| crystal | symmetry | theory | result |
|---|---|---|---|
| LiAtO<sub>3</sub> | P6<sub>3</sub> | r2SCAN shifted to the HSE06 gap+SOC | n<sub>⊥c</sub> (λ = 589 nm) 2.47; n<sub>c</sub>(589 nm) 2.22 |
| Bi<sub>24</sub>O<sub>33</sub>(AsO<sub>4</sub>)<sub>2</sub> | P222 | r2SCAN shifted to the HSE06 gap+SOC | index of refraction along a at a wavelength of 589 nm 2.48; b-axis refractive index at 589 nm 2.53; n<sub>c</sub>(589 nm) 2.45 |
| Cs<sub>3</sub>Ca<sub>2</sub>I<sub>7</sub> | I4/mmm | r2SCAN+rVV10 shifted to the HSE06 gap | n<sub>⊥c</sub> (λ = 589 nm) 1.85; n<sub>c</sub>(589 nm) 1.86 |
| Na3LiNp2N6 | C2/m | r2SCAN shifted to the HSE06 gap+SOC | index of refraction at 589 nm for light polarized 9° from the c-axis 2.33; refractive index at 589 nm nearly parallel to a* 3.05; b-axis refractive index at 589 nm 3.67 |
| RaReF<sub>6</sub> | R-3m | r2SCAN shifted to the HSE06 gap | n<sub>⊥c</sub> (λ = 589 nm) 1.59; n<sub>c</sub>(589 nm) 1.63 |
| ferrielectric copper indium thiophosphate | - | r2SCAN+rVV10 shifted to the HSE06 gap | refractive index at 589 nm normal to the ab plane 2.40; b-axis refractive index at 589 nm 2.83; index of refraction along a at a wavelength of 589 nm 2.84 |
| LiTlSeO<sub>4</sub> | P6<sub>3</sub> | r2SCAN shifted to the HSE06 gap | n<sub>⊥c</sub> (λ = 589 nm) 1.81; n<sub>c</sub>(589 nm) 1.82 |
| LiMnPaO<sub>5</sub> | C2/c | r2SCAN+U shifted to the HSE06 gap | index of refraction at 589 nm for light polarized 8° from the c-axis 2.34; b-axis refractive index at 589 nm 2.42; refractive index at 589 nm nearly parallel to a* 2.63 |
| TeSe<sub>2</sub> | C2/m | r2SCAN+rVV10 shifted to the HSE06 gap | refractive index at 589 nm in a direction 3° from the a axis 3.02; refractive index at 589 nm for light polarized nearly perpendicular to the ab plane 5.13; b-axis refractive index at 589 nm 5.38 |
| MgMnF<sub>5</sub> | P2<sub>1</sub>/c | r2SCAN+U shifted to the HSE06 gap | n<sub>c</sub>(589 nm) 1.43; b-axis refractive index at 589 nm 1.52; refractive index along a* (λ = 589 nm) 1.52 |
| GeVF<sub>5</sub> | C2/c | r2SCAN+U shifted to the HSE06 gap | b-axis refractive index at 589 nm 1.58; index of refraction at 589 nm for light polarized 20° from the c-axis 1.67; refractive index at 589 nm in a direction 36° from the a axis 1.69 |
| Sc6AtO12 | R-3 | r2SCAN shifted to the HSE06 gap | n<sub>⊥c</sub> (λ = 589 nm) 2.35; n<sub>c</sub>(589 nm) 2.30 |
| sodium trithiophosphate (Na<sub>3</sub>POS<sub>3</sub>) | Cmc2<sub>1</sub> | r2SCAN shifted to the HSE06 gap | index of refraction along a at a wavelength of 589 nm 2.00; b-axis refractive index at 589 nm 1.98; n<sub>c</sub>(589 nm) 1.82 |
| RbCaLaCl<sub>6</sub> | P-31c | r2SCAN+rVV10 shifted to the HSE06 gap | n<sub>⊥c</sub> (λ = 589 nm) 1.63; n<sub>c</sub>(589 nm) 1.61 |
| lanthanum(III) molybdate (La<sub>2</sub>Mo<sub>3</sub>O<sub>12</sub>) | C2/c | r2SCAN shifted to the HSE06 gap | b-axis refractive index at 589 nm 2.06; refractive index at 589 nm for light polarized nearly perpendicular to the ab plane 2.11; refractive index at 589 nm in a direction 4° from the a axis 2.11 |
| Bi(TeO<sub>3</sub>)I | P2<sub>1</sub>/c | r2SCAN+rVV10 shifted to the HSE06 gap | refractive index at 589 nm in a direction 28° from the a axis 2.35; b-axis refractive index at 589 nm 2.44; index of refraction at 589 nm for light polarized 43° from the c-axis 2.62 |
| CsUTaS<sub>6</sub> | P312 | r2SCAN+rVV10 shifted to the HSE06 gap | n<sub>⊥c</sub> (λ = 589 nm) 3.40; n<sub>c</sub>(589 nm) 2.77 |
| ludwigite-type Ni<sub>2</sub>AlO<sub>2</sub>(BO<sub>3</sub>) | - | r2SCAN+U shifted to the HSE06 gap | index of refraction along a at a wavelength of 589 nm 1.92; b-axis refractive index at 589 nm 1.88; n<sub>c</sub>(589 nm) 1.82 |
| In2NpBr4Cl2 | C2/m | r2SCAN+rVV10 shifted to the HSE06 gap | b-axis refractive index at 589 nm 2.17; index of refraction at 589 nm for light polarized 28° from the c-axis 2.17; refractive index at 589 nm in a direction 35° from the a axis 2.26 |
| Rb2TlFeCl6 | R-3m | r2SCAN+U+rVV10 shifted to the HSE06 gap | n<sub>⊥c</sub> (λ = 589 nm) 2.23; n<sub>c</sub>(589 nm) 2.38 |
| GaNpBr<sub>4</sub> | Imma | r2SCAN+rVV10 shifted to the HSE06 gap | index of refraction along a at a wavelength of 589 nm 2.07; b-axis refractive index at 589 nm 1.93; n<sub>c</sub>(589 nm) 1.99 |
| RhSBr | C2/m | r2SCAN+rVV10 shifted to the HSE06 gap | refractive index at 589 nm nearly parallel to a* 3.13; index of refraction at 589 nm for light polarized 4° from the c-axis 3.67; b-axis refractive index at 589 nm 3.80 |
| pentasodium aluminate (Na<sub>5</sub>AlO<sub>4</sub>) | Pmmn | r2SCAN shifted to the HSE06 gap | index of refraction along a at a wavelength of 589 nm 1.58; b-axis refractive index at 589 nm 1.60; n<sub>c</sub>(589 nm) 1.58 |
| Rb<sub>3</sub>Ac<sub>2</sub>PuSe<sub>6</sub> | C2/m | r2SCAN+rVV10 shifted to the HSE06 gap | refractive index at 589 nm normal to the ab plane 2.04; b-axis refractive index at 589 nm 2.16; index of refraction along a at a wavelength of 589 nm 2.16 |